Simulation summary

PBEsol ΔSCF on r2SCAN+rVV10 geometries gives an I atom (bonded to 3 Ru of the surface; one of 3 alike) of reacted SiI4 (split into ISi (on O and Ru) and 3 × I (on Ru)) on Ru(0001)-p(2×2)-O (θ = 1/4, hcp sites) (adsorbed at an areal density of 0.99/nm²) (remark: its lab check passed, but had no case like this; other products may be lower) a binding energy of the I 3d5/2 photoemission line (zero at the Fermi level, calibrated using one measured line) of 619.78 eV.
G0W0@r2SCAN + r2SCAN relaxation energies predicts that interstitial B in zinc-blende AlP (F-43m) (remark: a lower state may be missing; not converged with the cell's size; not checked against measurements) has a donor level (0/1+) above Ev of 1.95 eV.
r2SCAN predicts that low-density amorphous InGaZnO4 (mass density 5.53 g/cm³) containing an O_i defect (at a site where it rests at charge 0 as a peroxide ion, with O bonded to Ga at 1.86 Å, and O bonded to Zn at 2.12 Å, Zn at 2.14 Å, In at 2.22 Å) (remark: a learned potential made the glass; not checked against measurements, and a related check on crystals missed; a single hole may be bound too weakly; one site in one model) has an acceptor level (1−/0) below Ec of 0.27 eV, a double acceptor level (2−/1−) below Ec of 0.80 eV, an acceptor ionization energy (1−/0) of 1.22 eV and a double acceptor level (2−/1−) above Ev of 0.69 eV.
r2SCAN+rVV10 predicts that an O atom (in C13H17HfO4; bonded to C and Hf; accepting an H bond from O) of the adsorbed product of the step O-Hf(MeCp)2(OMe)* + O3 → O-Hf(MeCp)(OMe)(MeCpO3)* (earlier: Hf(MeCp)2Me(OMe) binds at O-H and loses Me as CH4) on (101) surface of α-cristobalite SiO2 with a single-silanol density of 4.9 nm⁻² (adsorbed at an areal density of 0.61/nm²) (remark: the product may have lower forms) has an internuclear distance of the oxygen-carbon bond of 1.43 Å, an internuclear distance of the oxygen-hafnium bond of 2.00 Å, a length of the hydrogen bond accepted from oxygen, measured between H and the acceptor of 1.69 Å and a height relative to the topmost heavy atom of the surface before adsorption of 1.7 Å.
transition-state theory on r2SCAN+rVV10 predicts that tetrakis(tert-butoxo)hafnium adsorbed on a full inhibitor layer of butylphosphonic acid (bound by BuPO3H2 + OH* → PC4H10O3* + H2O; 3.3 per nm²), less one molecule per cell, on amorphous HfO2 with 6.7 OH per nm² (1.19 nm² cell) (remark: not checked against measurements; crowded by its periodic images; one patch of a glass that a learned potential made; with estimated vibrations) has an Arrhenius E_des for intact molecular desorption at 250 °C of 1.15 eV, a log₁₀ of the Arrhenius prefactor for desorption of the intact molecule, in s⁻¹, at 250 °C of 20.8, a log10 of the molecular desorption rate constant in s⁻¹ at 150 °C of 7.1, a log10 of the molecular desorption rate constant in s⁻¹ at 250 °C of 9.7 and a log10 of the molecular desorption rate constant in s⁻¹ at 350 °C of 11.5.
HISS predicts that substitutional Mo (Mo_C) in cubic diamond (carbon) (net magnetization 1 μB (q = +1), 2 μB (q = 0)) (remark: such values missed their lab check) has a vertical luminescence energy for conduction-band electron capture, initial defect charge +1 of 4.86 eV, a vertical photoionisation energy for electron release from charge state 0 of 5.03 eV, a vertical transition energy for radiative hole capture, initial charge state 0 of 0.98 eV and a vertical valence-band-to-defect transition energy, initial charge +1 of 1.16 eV.
PBEsol gives orthorhombic Ca1 Pt1 Sb1 (Pnma, No. 62) (r2SCAN-relaxed structure, b < a < c) a ⟨vF⟩ of 5.51 ×10⁵ m/s.